Task: estimate the rev-vdW-DF2 result for a parallel bilayer of WSe2 sliding from AbA BcB to AbA CaC stacking (at -4% biaxial strain, sites lettered from the bottom, anions in capitals) (remark: not checked against measurements; sensitive to the choice of valence shells).
Answer: interlayer cohesive energy 23.03 meV Å⁻², sliding activation barrier E_a 13.59 meV per unit cell, activation energy per unit area for layer sliding 1.564 meV Å⁻² and maximum interfacial shear stress between the sliding layers 434 MPa

Task: estimate the DFT-LDA result for a 5-layer stack of WS2 in AbA CaC AcA CbC BcB stacking (sites lettered from the bottom, anions in capitals) (remark: not checked against measurements; the LDA lacks long-range dispersion).
Answer: E_b per interface 12.38 meV Å⁻²

Q: What does DFT-LDA give for a 5-layer stack of MoS2 in AbA BcB CbC BcB CbC stacking (sites lettered from the bottom, anions in capitals) (remark: not checked against measurements; the LDA lacks long-range dispersion)?
A: The E_b per interface is 12.80 meV Å⁻².

Task: estimate the r2SCAN+rVV10 result for a 3-layer stack of InSe in AbbA BaaB AbbA stacking (sites lettered from the bottom, anions in capitals) (remark: not checked against measurements).
Answer: E_b per interface 14.80 meV Å⁻², out-of-plane potential difference (top minus bottom, in vacuum) 0.0 mV and vertical electric polarisation P_2D (upwards taken as positive) 0.000 pC/m

Task: estimate the DFT-LDA result for a 3-layer stack of BN in Ab Ba Ab stacking (sites lettered from the bottom, anions in capitals) (remark: not checked against measurements; the LDA lacks long-range dispersion).
Answer: E_b per interface 10.05 meV Å⁻²